r2SCAN+rVV10 run on C8H18O12U (space group P-1, triclinic) finished: 11 component of the elastic stiffness tensor in Voigt notation = 53.7 GPa, 12 component of the elastic stiffness tensor in Voigt notation = 10.3 GPa, 13 component of the elastic stiffness tensor in Voigt notation = 8.4 GPa, 22 component of the elastic stiffness tensor in Voigt notation = 21.1 GPa, 23 component of the elastic stiffness tensor in Voigt notation = 11.9 GPa, 33 component of the elastic stiffness tensor in Voigt notation = 29.0 GPa
r²SCAN run on BeNa2GeO4 (space group P2_1/c, monoclinic) finished: 11 component of the elastic stiffness tensor in Voigt notation = 183 GPa, 12 component of the elastic stiffness tensor in Voigt notation = 64.5 GPa, 13 component of the elastic stiffness tensor in Voigt notation = 69.2 GPa, 22 component of the elastic stiffness tensor in Voigt notation = 122 GPa, 23 component of the elastic stiffness tensor in Voigt notation = 40.9 GPa, 33 component of the elastic stiffness tensor in Voigt notation = 130 GPa
r²SCAN run on MoRh2O6 (space group P-31m, trigonal) finished: 11 component of the elastic stiffness tensor in Voigt notation = 432 GPa, 12 component of the elastic stiffness tensor in Voigt notation = 218 GPa, 13 component of the elastic stiffness tensor in Voigt notation = 215 GPa, 33 component of the elastic stiffness tensor in Voigt notation = 290 GPa, 44 component of the elastic stiffness tensor in Voigt notation = 192 GPa, 15 component of the elastic stiffness tensor in Voigt notation = 43.4 GPa
r2SCAN+U run on IrCrAlO6 (space group P4_2nm, tetragonal) finished: 11 component of the elastic stiffness tensor in Voigt notation = 320 GPa, 12 component of the elastic stiffness tensor in Voigt notation = 222 GPa, 13 component of the elastic stiffness tensor in Voigt notation = 159 GPa, 33 component of the elastic stiffness tensor in Voigt notation = 472 GPa, 44 component of the elastic stiffness tensor in Voigt notation = 137 GPa, 66 component of the elastic stiffness tensor in Voigt notation = 225 GPa